Calculated properties

Task: estimate the r²SCAN+rVV10 with HSE06 band edges result for Fm-3m RbH(100) on I4/mmm Ca4Bi2O(001).
Answer: valence band offset ΔEv (positive if lower in Ca4Bi2O) -3.16 eV and conduction band offset ΔEc (positive if lower in Ca4Bi2O) -0.183 eV

Task: estimate the r²SCAN+rVV10 with HSE06 band edges result for C2/m Gd3BiO3(100) on Fm-3m MgSe(100) (remark: 4f levels left out).
Answer: valence band offset ΔEv (positive if lower in MgSe) 2.82 eV and conduction band offset ΔEc (positive if lower in MgSe) 0.903 eV